tin cluster of 5 atoms on Ru(0001) precovered with a complete H layer in fcc threefold hollows, lowest-energy structure lying parallel to the surface; r2SCAN+rVV10; shortest Sn-Sn distance within the cluster: 3.05 Å; shortest distance to a surface H atom: 2.12 Å; net Bader charge on the cluster: 1.90 e; net Hirshfeld spin moment on the cluster: 0.0 μB; adhesion energy against the free cluster frozen in this shape (positive if bound): 8.45 eV